Simulation summary

clean (100) surface of tungsten, one impact of a neutral 25 eV He atom, projectile launched perpendicular to the surface, aimed to miss top-layer tungsten by 1.19 Å and tungsten 1.5 Å deep by 1.11 Å, 0 K substrate, depths taken from the highest host atom, negative above it by r²SCAN molecular dynamics (remark: one trajectory, not a mean) → kinetic energy (KE) of the substrate atoms at a simulation time of 82.1 fs 0.53 eV
Si(100)-(2×1), with one Br on each dimer atom, one impact of a neutral 25 eV Ar atom, incident along the normal, on a line that passes 0.93 Å from Br 2.1 Å above the top and 0.70 Å from Si at the top, slab at 0 K, depths below the host's highest atom, negative above it by r²SCAN molecular dynamics (remark: one trajectory, not a mean) → kinetic energy (KE) of the substrate atoms at a simulation time of 201.9 fs 7.21 eV, kinetic energy (KE) of the substrate atoms at a simulation time of 495.9 fs 4.89 eV
clean (111) surface of platinum, one impact of a neutral 6.8 eV Xe atom, incident angle 45° (0° = normal), undeflected path 1.17 Å from one Pt and 1.94 Å from a second, both in the top layer, sample at 0 K, depths referenced to the topmost host atom, negative outward by r²SCAN molecular dynamics (remark: one trajectory, not a mean) → kinetic energy (KE) of the substrate atoms at a simulation time of 1.3 fs 0.00 eV, kinetic energy (KE) of the substrate atoms at a simulation time of 24 fs 0.00 eV, kinetic energy (KE) of the substrate atoms at a simulation time of 44.4 fs 0.00 eV, kinetic energy (KE) of the substrate atoms at a simulation time of 64.9 fs 0.00 eV, kinetic energy (KE) of the substrate atoms at a simulation time of 85.9 fs 0.02 eV, kinetic energy (KE) of the substrate atoms at a simulation time of 108.7 fs 0.27 eV
HfO₂(-111) (monoclinic, fluorinated, 18.3 F/nm²), one impact of a neutral 15 eV Ar atom, incident along the normal, aimed at a point 0.1 Å from the highest Hf atom, on a line that passes 0.54 Å from F 1.8 Å above the top and 0.10 Å from Hf at the top, slab at 0 K, depths below the host's highest atom, negative above it by r²SCAN molecular dynamics (remark: the total energy wasn't well conserved; one trajectory, not a mean) → kinetic energy (KE) of the substrate atoms at a simulation time of 245.9 fs 4.22 eV, kinetic energy (KE) of the substrate atoms at a simulation time of 287.9 fs 4.61 eV